Calculated properties

According to PBEsol ΔSCF on HSE06 geometries, a Hf atom (bonded to 6 O at 2.02 to 2.22 Å and 1 H at 2.20 Å; bonded to the added H; 3.4 Å into the amorphous Hf0.5Zr0.5O2 from the interface) at interstitial H (charge -2; spin moment 1 μB; 4.5 Å into the amorphous Hf0.5Zr0.5O2 from the interface) in a stack of non-crystalline Hf0.5Zr0.5O2 layer over a non-crystalline SiO2 underlayer (remark: atoms' shifts narrowly missed their lab check; one small model of the interface; includes a wider rearrangement of the stack; includes a move of the unpaired electrons, which photoemission may not show; the frozen core made Hf's shifts 21% too large in test molecules) has a final-state (screening) part of the Hf 4f shift (relative to the same atom without the defect) of -0.53 eV.